First-principles data

[DFT (r2SCAN)] MnRh2Se4 [#227], temperature: 600 K: 100 × F_cubic/F_harmonic at classical thermal displacements = 23, percentage contribution of four-phonon processes to the scattering of heat-carrying phonons = 8, percentage of κ_lat carried by phonon coherences = 4
[HSE06 + SOC] CaP2 [#14], mobile holes (h⁺): maximum power factor per unit relaxation time (PF/τ) at 300 K = 4.2 ×10¹⁰ W/(m K² s), maximum power factor per unit relaxation time (PF/τ) at 600 K = 11 ×10¹⁰ W/(m K² s), maximum power factor per unit relaxation time (PF/τ) at 900 K = 18 ×10¹⁰ W/(m K² s)
[r2SCAN+rVV10 and HSE06] C8H20Br2CoO6 [#2]: static dielectric constant = 3
[DFT (r2SCAN)] Cu4Ge4Sc3 [#71]: plasma frequency = 3.1 eV, root mean square electron velocity on the Fermi surface = 0.56 ×10⁶ m/s, ω_log = 16 meV, coupling-weighted RMS phonon energy = 20 meV, product λ⟨ω²⟩ of electron-phonon coupling strength and mean-square phonon energy = 72 meV², energy below which phonons contribute 50% of the EPC constant λ = 19 meV